Calculated properties

RPBE on rescaled PBEsol geometries predicts that atomic hydrogen adsorbed on the (111) surface of Pt [Fm-3m] (H at the terrace center, 1-fold coordinated to terrace Pt, on the unreconstructed stepped (557) surface with 13.6 Å wide terraces and A steps (close-packed, square microfacet), 1 H per 8.3 Å of step length) (remark: not checked against measurements; a single point with large forces left, so relaxing it would change the energy) has an energy relative to the most stable terrace site of 0.00 eV.

GGA-PBEsol gives atomic sulfur adsorbed on the (111) surface of Ag [Fm-3m] (S in a mid-terrace hcp site on unreconstructed vicinal (332), coordinated to 3 terrace Ag, close-packed B-type steps (triangular microfacet), terrace width 13.2 Å, one S per 8.6 Å of step) (remark: not checked against measurements) an energy relative to the most stable terrace site of 0.05 eV.